Calculated properties

DFT-r2SCAN gives K2Ba3Nb2Re2O13 (Amm2, orthorhombic) a mass density of 6.85 g/cc, an energy relative to the most stable decomposition products of 31 meV/atom and a cohesive energy of 5.92 eV per atom.
r²SCAN+U gives ZnV4O9 (P4/n, tetragonal) a maximal altermagnetic spin-splitting energy of 0.22 eV, an average altermagnetic spin splitting of 0.051 eV and an altermagnetic (AM) stabilisation energy ΔE = min(E_non-AM) − min(EAM) of 0.0 meV per magnetic atom.
DFT-r2SCAN predicts that V6PS (Pm-3) has an atomic volume of 12.0 A^3/atom.
DFT-HSE06 gives ScTcO4 (I41md, tetragonal) a calculated band gap of 0.33 eV.